Within ωB97M-V//ωB97X-D3(BJ), the gas-phase reaction Ru(C2H5)Cp(CO)2 + Si(O)(OSiH3)3 → Ru(CH3CH)Cp(CO)2 + Si(OH)(OSiH3)3 (second reactant: a molecular model of a non-bridging oxygen, which is an Si-O radical; surface modeled: silica) (remark: not checked against measurements) is found to have a reaction enthalpy at 298 K of -103.6 kJ/mol, a Gibbs energy of reaction at 100 °C and 1 bar of -105.4 kJ/mol, a Gibbs energy of reaction at 200 °C and 1 bar of -106.3 kJ/mol, a Gibbs energy of reaction at 300 °C and 1 bar of -107.3 kJ/mol and a Gibbs energy of reaction at 400 °C and 1 bar of -108.6 kJ/mol.